DFT results

Calculations on C6H16N2S4W in P-1 with r2SCAN+rVV10 yield an effective electron mass in the a direction of 0.99 mₑ, a conduction-band effective mass at 2° from the c axis of 3.5 mₑ and an effective electron mass along b* of 44 mₑ.
In the lab, ZnTe (F-43m) shows an electron mass of 0.116 m_e (magneto-optical). In the lab, ZnTe (cubic (Td), F-43m) shows an electron mass of 0.12 m_e (single crystal). With r2SCAN+rVV10, we obtain for orthorhombic ZnTe in Pmmn an effective electron mass in the a direction of 0.17 mₑ, a c-axis electron effective mass of 0.47 mₑ and an electron effective mass along the b axis of 0.84 mₑ.
Calculations on Cs5N2I4 in P2/m with r2SCAN+rVV10 yield an electron effective mass along the b axis of 1.6 mₑ, a conduction-band effective mass at 6° from the c axis of 3.5 mₑ and an effective electron mass at 6° to the a* axis of 30 mₑ.
Calculations on monoclinic NaLiSi2O5·2H2O in C2/c with DFT (r2SCAN) yield an effective electron mass at 7° to the a* axis of 0.57 mₑ and an effective mass of electrons in the plane perpendicular to that direction of 0.51 mₑ.
Calculations on trigonal TlIrMgH6 in P312 with DFT (r2SCAN) yield an in-plane (ab) electron effective mass of 0.51 mₑ and a c-axis electron effective mass of 0.45 mₑ.
Calculations on monoclinic MnP2O7 in P21/c with r2SCAN+U yield a c-axis electron effective mass of 0.57 mₑ, an electron effective mass along the b axis of 0.80 mₑ and an effective electron mass along a* of 50 mₑ.
With r2SCAN+rVV10, we obtain for trigonal Cd2SrK3Cl9 in P-3m1 an in-plane (ab) electron effective mass of 0.35 mₑ and a c-axis electron effective mass of 0.55 mₑ.
Calculations on Ca3Mn2Si3O12 in I41/a with r2SCAN+U yield an in-plane (ab) electron effective mass of 15 mₑ and a c-axis electron effective mass of 48 mₑ.
Calculations on rhombohedral PuCe3Sr4N8 in R-3m with DFT (r2SCAN) yield an in-plane (ab) electron effective mass of 13 mₑ and a c-axis electron effective mass of 13 mₑ.
Calculations on tetragonal NbK2OF5 in I4 with DFT (r2SCAN) yield an in-plane (ab) electron effective mass of 28 mₑ.
Calculations on monoclinic Nd2NI3 in C2/m with r2SCAN+rVV10 yield an electron effective mass along the b axis of 0.69 mₑ, an electron effective mass at 12° from the a axis of 1.4 mₑ and an electron effective mass at 12° from c* of 2.5 mₑ.
With r2SCAN+rVV10, we obtain for orthorhombic KN3H8 in C2221 an electron effective mass along the b axis of 0.42 mₑ, an effective electron mass in the a direction of 0.51 mₑ and a c-axis electron effective mass of 0.52 mₑ.
Calculations on tetragonal InMg2Cs2Cl7 in I4/mmm with r2SCAN+rVV10 yield an in-plane (ab) electron effective mass of 0.68 mₑ and a c-axis electron effective mass of 1.4 mₑ.
Calculations on monoclinic MnPS3 in P21/c with DFT (r2SCAN) yield a conduction-band effective mass at 5° from the c axis of 0.96 mₑ, an effective electron mass at 5° to the a* axis of 3.5 mₑ and an electron effective mass along the b axis of 6.2 mₑ.
With r2SCAN+rVV10, we obtain for orthorhombic S in C2221 a c-axis electron effective mass of 0.37 mₑ, an electron effective mass along the b axis of 0.84 mₑ and an effective electron mass in the a direction of 5.9 mₑ.
Calculations on AgAlP2S6 in C2 with r2SCAN+rVV10 yield an electron effective mass at 6° from the a axis of 0.35 mₑ, an electron effective mass along the b axis of 0.38 mₑ and an electron effective mass at 6° from c* of 0.91 mₑ.
With r2SCAN+U, we obtain for Ba3FeTa2O9 in C2/m an electron effective mass along the b axis of 0.80 mₑ, an electron effective mass at 14° from [101] of 0.85 mₑ and a conduction-band effective mass at 21° from the c axis of 1.3 mₑ.
Calculations on orthorhombic C7H5Cl2NO2 in P212121 with r2SCAN+rVV10 yield an electron effective mass along the b axis of 3.4 mₑ and an effective electron mass in the a direction of 22 mₑ.
With r2SCAN+rVV10, we obtain for triclinic C13H11Cl2CuN3OS in P-1 a conduction-band effective mass at 2° to the b direction of 6.0 mₑ and an electron effective mass at 14° from c* of 22 mₑ.
Calculations on rhombohedral VNaK2F6 in R-3m with r2SCAN+U yield an in-plane (ab) electron effective mass of 30 mₑ.
Calculations on hexagonal AlSr3Na3P4 in P63mc with r2SCAN+rVV10 yield an in-plane (ab) electron effective mass of 0.34 mₑ and a c-axis electron effective mass of 0.44 mₑ.
With DFT (r2SCAN), we obtain for CeCuOSe in P4/nmm an in-plane (ab) electron effective mass of 0.81 mₑ and a c-axis electron effective mass of 37 mₑ.
Calculations on Ra2Sr2Sb2O in I4/mmm with r2SCAN+rVV10 yield an in-plane (ab) electron effective mass of 0.18 mₑ and a c-axis electron effective mass of 0.95 mₑ.
With DFT (r2SCAN), we obtain for AgH2F3 in C2/c an effective electron mass at 4° to the a* axis of 0.51 mₑ, an electron effective mass along the b axis of 0.53 mₑ and a conduction-band effective mass at 4° from the c axis of 0.65 mₑ.
Calculations on tetragonal K3NbO8 in I-42m with DFT (r2SCAN) yield an in-plane (ab) electron effective mass of 2.7 mₑ and a c-axis electron effective mass of 5.5 mₑ.
With DFT (r2SCAN), we obtain for trigonal PtNi3Tl2Se6 in P-3m1 an in-plane (ab) electron effective mass of 0.35 mₑ and a c-axis electron effective mass of 0.99 mₑ.
With DFT (r2SCAN), we obtain for double perovskite TiMgLa2O6 an electron effective mass along the b axis of 2.1 mₑ, a conduction-band effective mass at 14° from the c axis of 3.6 mₑ and an effective electron mass at 14° to the a* axis of 4.2 mₑ.
Calculations on rhombohedral W2ZrBa2N6 in R-3m with DFT (r2SCAN) yield an in-plane (ab) electron effective mass of 0.52 mₑ and a c-axis electron effective mass of 0.38 mₑ.
With r2SCAN+rVV10, we obtain for monoclinic AuAgH2F8 in C2/m a c-axis electron effective mass of 1.1 mₑ and an electron effective mass along the b axis of 3.0 mₑ.
With DFT (r2SCAN), we obtain for monoclinic PdP2O6 in C2/c an electron effective mass at 16° from [101] of 3.0 mₑ, an electron effective mass along the b axis of 3.2 mₑ and an electron effective mass at 19° from [10−1] of 26 mₑ.
With r2SCAN+rVV10, we obtain for tetragonal Ga2AgAsSe2 in I-4m2 an in-plane (ab) electron effective mass of 0.065 mₑ and a c-axis electron effective mass of 0.13 mₑ.
Calculations on MgSnF6 in P312 with DFT (r2SCAN) yield an in-plane (ab) electron effective mass of 0.65 mₑ and a c-axis electron effective mass of 0.62 mₑ.